Calculated properties

monoclinic HfTa₂Se₄ [C2/m] by DFT (r2SCAN) -> electronic density of states near the Fermi level (within about 0.2 eV) 0.464 states/eV per atom
Cu3AsS4 [P-43m], +2% biaxial strain in the (111) plane by hybrid DFT (HSE06) -> electronic density of states near the Fermi level (within about 0.2 eV) 0.111 states/eV per atom
trigonal SrScPt₂Ga₂ [P3̄m1] by r2SCAN+rVV10 -> electronic density of states near the Fermi level (within about 0.2 eV) 0.534 states/eV per atom
trigonal Sc₆O [P3̄1m] by MS1 -> electronic density of states near the Fermi level (within about 0.2 eV) 1.453 states/eV per atom